Simulation summary

formula  space group  method  remark  energy of mixing ΔE_mix (reference states: BiBa₃N and AgBa₃N, both in space group P63/mmc) [meV atom⁻¹]
AgBiBa₆N₂  P6̄m2  WC  doubtful: the cell and its end members may not have kept one structure  23.81